Simulation summary

The point defect Rh(Ga) in β-Ga2O3 [C2/m, No. 12] (charge +1, spin 1/2, on the Ga site with 6 O at a mean 2.00 Å, about Cs symmetry, nucleus: Ga with 4 O at 1.82 to 1.88 Å, 3.36 Å from the atom with the most spin, mean of 2 alike) was studied in HSE06 (remark: the isotropic part lacks core polarization), where its ⁶⁹Ga A-tensor eigenvalue of least magnitude equals -17.3 MHz, its gallium-69 hyperfine parameter along the principal axis of second-strongest coupling equals -17.9 MHz and its gallium-69 hyperfine parameter along the principal axis of strongest coupling equals -18.9 MHz.
Within HSE06, the Mn(Ga)-Cd(Ga) associate in alpha-GaN (charge -1, spin 2, about Cs symmetry, nucleus: Ga with 4 N at 1.90 to 1.96 Å, 3.2 Å from the atom with the most spin, mean of 2 alike) (remark: the isotropic part lacks core polarization) is found to have a ⁶⁹Ga A-tensor eigenvalue of least magnitude of 22.2 MHz, a gallium-69 hyperfine parameter along the principal axis of second-strongest coupling of 22.7 MHz and a gallium-69 hyperfine parameter along the principal axis of strongest coupling of 27.1 MHz.